At the hybrid DFT (HSE06) level, KC3O4N3 (C2/m) shows a computed bandgap energy of 1.49 eV.
At the r2SCAN+rVV10 level, a (110) slab of MgZnO2 (#33) shows a surface formation energy of 1.48 J m-2.
According to HSE06+D3, Ag2HgGeTe4 (#82) has a computed minimum vertical gap between the valence and conduction bands of 0.69 eV, a computed E_g (with SOC) of 0.43 eV, a mass per unit volume of 6.77 g/cc and a formation energy with respect to competing phases of 27 meV per atom.
According to DFT (r2SCAN), LiCrTi2N4 (#74) has a maximum local moment m_max of 2.22 Bohr magnetons, a net magnetization of 0.00 T, an absolute DOS spin polarization at E_F of 0.00 % and an energy by which FM order is favored over the best competing order of -169 meV per magnetic atom.
According to r2SCAN+rVV10, Ba4Hf3TiO12 (#229) has a formation energy per atom of -3.66 eV atom⁻¹.
At the r2SCAN+U, scaled to measurement level, Mg7Al22O40 (Cm) shows a Mn²⁺ emission energy (r2SCAN+U) of 2.37 eV.
At the DFT (r2SCAN) level, MgB12C2 (#6) shows a formation energy per atom of -0.17 eV atom⁻¹.
At the DFT (r2SCAN) level, C15b HfNi5 shows a minimum anti-site pair energy of 2.02 eV.
According to DFT (PBEsol), the (10-11) surface of Zr5CuIn3 (P-62m) has a surface formation energy of 1.74 J m-2.
At the hybrid DFT (HSE06) level, dolomite-type SrSn(BO3)2 (#148) shows a computed bandgap energy of 5.84 eV.
At the r2SCAN+rVV10 level, the (112) surface of Pb18ZrTiO22 (I4) (remark: may be polar) shows a surface formation energy of 0.61 J m-2.
At the r2SCANh level, Ba2HfS4 (#139) shows a computed minimum vertical gap between the valence and conduction bands of 1.87 eV, a computed E_g (with SOC) of 1.71 eV, a mass per unit volume of 5.00 g/cc and a formation energy with respect to competing phases of -3 meV per atom.
At the DFT (r2SCAN) level, the (101) surface of MgB2O4 (Pbcn) shows a r2SCAN E_ads(H2, molecular) of -0.12 eV.
At the r2SCANh level, Zn8Ga15ZrO32 (#166) shows a formation energy per atom of -2.07 eV atom⁻¹.
According to the study of a defect (r2SCAN, against HSE06's band edges, with one trapped carrier's self-interaction removed), interstitial Na in CaTa4O11 (P6322) has an energy of formation of the defect with the Fermi energy at the gap centre, in the growth limit that favours it of -1.31 eV and a formation energy of interstitial Na at mid-gap, referenced to elemental Na of -2.85 eV.
At the the study of a defect in DD-RSH-CAM (with r2SCAN's lattice and size correction) level, interstitial H in InGa7As8 (F-43m) shows a DD-RSH-CAM donor ionization energy of 0.26 eV, an E_A − E_VBM of the defect (DD-RSH-CAM) of 0.94 eV, a DD-RSH-CAM depth of the defect's deepest level from the nearer band edge of 0.26 eV and a DD-RSH-CAM formation energy of H_i⁺ at the VBM referenced to H2 gas of 1.35 eV.
According to r2SCAN+rVV10, NaZr2(PO4)3 (#167) has a K_0 of 95 GPa.
According to DFT (r2SCAN), BiSc2O2 (I4/mmm) has a formation energy per atom of -2.78 eV atom⁻¹.
According to DFT (r2SCAN), Ta2Cr2C3 (#12) has a computed bandgap energy of 0.00 eV.
At the DFT (r2SCAN) level, SrAl2O4 (#166) shows a magnetic moment of 0.00 Bohr magnetons per atom.
At the PBE0 level, GaAl3N4 (#6) shows an atomic volume of 10.6 Å3/atom.
At the hybrid DFT (HSE06) level, SrLaMgTaO6 (P21) shows a computed bandgap energy of 5.88 eV.
According to r2SCAN+rVV10, BaCaPrBiO6 (#2) has an atomic volume of 15.7 Å3/atom.
According to DFT (r2SCAN), a (211) slab of Pr3Si2 (#127) has a surface formation energy of 1.02 J m-2.